formula & space group & case & functional & remark & work function φ [eV] \\
\hline
trigonal NbSn$_{2}$S$_{6}$ & No. 162 & 2D sheet, number of layers: 1 & r2SCAN+D3(BJ) & doubtful: the cells may differ in a second way, such as a distortion that only some of them made, so their differences needn't come from the stated change & 6.11 \\
hexagonal Mg$_{3}$PtGa$_{3}$Ge$_{2}$ & No. 189 & (10$\bar{1}$0) facet, 17.5 Å thick layer & BEEF-vdW & - & 4.01 \\
rhombohedral Cr$_{2}$Pd$_{2}$C & No. 166 & (10$\bar{1}$1) facet, 7.2 Å thick layer & DFT-r2SCAN & doubtful & 4.38 \\
ZrTi2Te6 & P-31m & sheet, 1 layer & r2SCAN+rVV10 & doubtful & 4.94 \\
WCoNi2 & I4/mmm & (100) surface, 5.2 Å film & DFT-r2SCAN & doubtful: the cells may be in different spin or electronic states, so their differences needn't come from the stated change & 4.73 \\
monoclinic MgAg$_{3}$ZnGa & No. 11 & (100) facet, 14.8 Å thick layer & WC & - & 3.88 \\
cubic Ta$_{2}$WMn & No. 225 & (110) facet, 4.4 Å thick layer & HISS & - & 4.62 \\
orthorhombic CuAl$_{5}$ & No. 47 & (110) facet, 9.0 Å thick layer & DFT-PBEsol & - & 3.94 \\